DFT results

crystal, space group, system, theory, remark, result
bare Ru(0001), -, "O atom (in OH; bonded to H, and to 3 Ru of the surface) of reacted MeSO3H (split into CH3O2S (on Ru) and OH (on Ru)), coverage 0.99 per nm²", RPBE ΔSCF on r2SCAN+rVV10 geometries, not checked against measurements; other products may be lower, "core-level O 1s binding-energy shift (relative to O bonded to H and S in gaseous MeSO3H, after adding the adsorbate-free surface's work function) -3.83 eV"
low-density a-InGaZnO4 (ρ = 4.75 g/cm³), -, "O atom (bonded to 1 In, 1 Ga and 1 Zn; 3.65 Å from the defect) at interstitial H (charge -1; as H on metal; nearest metals Ga at 1.5 Å, Ga at 3.6 Å, Ga at 3.6 Å and Zn at 3.9 Å)", LAK on r2SCAN geometries, such values missed their lab check; a learned potential made the glass; usually not the lowest form at this charge, quadrupole coupling C_Q of ¹⁷O 3.79 MHz
wurtzite ZnO, P63mc, "vacancy of O next to interstitial H, charge +1, atom: Zn with 3 O at 1.91 Å, 2.3 Å from the defect", HSE06 ΔSCF on r2SCAN geometries, "such values missed their lab check, which had only other elements; the H fills the vacancy", core-level Zn 2p binding-energy shift (relative to the perfect crystal) 1.23 eV
electron-impact production of Cl⁺ from gaseous LuCl with neutral Lu and 2 free electrons in the final state, -, -, ωB97M-V//ωB97X-D3(BJ), "not checked against measurements; includes a large, rough spin-orbit shift; an atom's spin-orbit lowering may be too small", thermochemical threshold energy at 0 K 18.63 eV
"self-trapped holes (peroxide, charge state +2) in amorphous In-Ga-O (In:Ga = 3:1)", -, "charge +2, as a peroxide ion, with O bonded to In at 2.20 Å, In at 2.58 Å, In at 2.60 Å, and O bonded to Ga at 1.85 Å, In at 2.27 Å", r²SCAN, a learned potential made the glass, "O-O bond length 1.500 Å; highest harmonic wavenumber of the defect's atoms, with the host held 851 cm-1; mean Bader charge of that O -0.72 e"
bare (100) face of TiN, -, "tetrakis(dimethylamido)hafnium adsorbed, 1.16 nm² supercell", transition-state theory on r2SCAN+rVV10, not checked against measurements, Arrhenius activation energy of molecular desorption (250 °C) 2.92 eV; log10 of the prefactor of molecular desorption in s⁻¹ (250 °C) 23.6; log10 of the rate constant of molecular desorption in s⁻¹ (150 °C) -11.3; log10 of the rate constant of molecular desorption in s⁻¹ (250 °C) -4.6; log10 of the rate constant of molecular desorption in s⁻¹ (350 °C) -0.1; log10 of the rate constant of molecular desorption in s⁻¹ (450 °C) 3.1
the gas-phase dissociative electron attachment e⁻ + AlCl(NH3) → Al(NH3)⁻ (as loosely held pieces) + Cl, -, -, CCSD(T)//ωB97X-D3(BJ), not checked against measurements, thermochemical threshold energy at 0 K 4.99 eV
SiH3SiH2 adsorbed on Mo(110) precovered with 2.9 (CH3)3CN per nm², -, 1.75 nm² cell, RPBE//rev-vdW-DF2, the same calculation in rev-vdW-DF2 missed its lab check on clean surfaces; an adsorbed state may be short-lived, formation energy (against SiH4(g) and H2(g)) -0.84 eV